DFT results

Formula; Space group; Case; Functional; Remark; Energy of formation [eV]
In₅Bi₂Te; Fmm2; neutral vacant Te site (VTe), 32-atom cell, from the pure elements; PET-OMat-S (machine-learned potential); -; 1.2
GeBrAt; P3m1; neutral Ge vacancy, 27-atom cell, from the pure elements; rVV10; doubtful; 2.0
Nb4Pd5; I4/mmm; neutral Nb vacancy, 27-atom cell, Nb-rich; r2SCAN+SOC; -; 2.1
Ca2NiAgC; P4/mmm; neutral C-on-Ni antisite, 30-atom cell, from the pure elements; r2SCAN; -; 0.8
GaAlTeSe; P3m1; neutral Te on the Se site (TeSe) (site 1 of 4), 48-atom cell, from the pure elements; r2SCAN+D3(BJ); -; 0.4
Sr₂Pt₄Ga₃Sn; P-4m2; neutral Sn on the Pt site (SnPt) (site 3 of 3), 30-atom cell, from the pure elements; r2SCAN; doubtful; 1.6
Pd2CuIn; I4/mmm; neutral Pd-on-Cu antisite, 32-atom cell, from the pure elements; PBEsol; -; -0.3
MoIr₅Al₄; P4/mmm; neutral vacant Ir site (VIr) (site 3 of 3), 40-atom cell, from the pure elements; OFR2; doubtful: it includes the strain energy of another functional's geometry; 1.5
InGa₄NAs₄; Cm; neutral In on the Ga site (InGa) (site 3 of 4), 30-atom cell, from the pure elements; r2SCAN+D3(BJ); -; 0.5
MgCdZn4Te6; P3m1; neutral Te vacancy (site 1 of 6), 48-atom cell, from the pure elements; PBEsol; -; 2.2
Zr2InSn; P4/mmm; neutral Sn vacancy, 32-atom cell, from the pure elements; r2SCAN+SOC; -; 2.4
Cd₃STe₂; P3m1; neutral vacant Cd site (VCd) (site 6 of 6), 48-atom cell, from the pure elements; MACE-MPA-0 (machine-learned potential); -; 1.7